Calculated properties

We ran hybrid DFT (HSE06) on the (100) surface of LaAgOSe (P4/nmm) (4.1 Å film) and found that its calculated smallest valence-to-conduction band gap at the same k-point is 2.028 eV. When a nanosheet of monoclinic Mo$_2$SSe$_2$Te (C2/m) (1L nanosheet) is calculated with HSEsol, the calculated smallest valence-to-conduction band gap at the same k-point is 2.002 eV. We ran hybrid DFT (HSE06) on a thin (11-20)-oriented layer of rubidium beryllium phosphide (Rb$_4$BeP$_2$) (~9 Å thick, indexed on the ordered crystal's axes) and found that its calculated smallest valence-to-conduction band gap at the same k-point is 0.783 eV. When the (110) facet of orthorhombic scandium indium zinc selenide (ScInZnSe$_3$) (Cmcm) (7.5 Å thick) is calculated with hybrid DFT (HSE06), the calculated smallest valence-to-conduction band gap at the same k-point is 2.738 eV. We ran DFT (LDA) on the (11-20) facet of rhombohedral ScCuOS (R-3m) (5.4 Å thick) and found that its calculated smallest valence-to-conduction band gap at the same k-point is 0.889 eV. When the (001) facet of monoclinic aluminum niobium oxide (AlNbO$_4$) (P2/c) (12.2 Å thick) is calculated with hybrid DFT (HSE06), the calculated smallest valence-to-conduction band gap at the same k-point is 4.392 eV. When KZnSb (P-6m2) is calculated with DFT (r2SCAN), the calculated smallest valence-to-conduction band gap at the same k-point is 0.997 eV. We ran hybrid DFT (HSE06) on In3Al2NP4 (Cm) and found that its calculated smallest valence-to-conduction band gap at the same k-point is 1.261 eV.